MgLaCuP₂ in P3m1, #156, -0.8% (11-20) biaxial strain by r2SCAN meta-GGA -> calculated lowest direct bandgap 1.405 eV
Li₂SrTe₂ in P-3m1, #164 by GW (G0W0@r2SCAN) -> calculated lowest direct bandgap 4.516 eV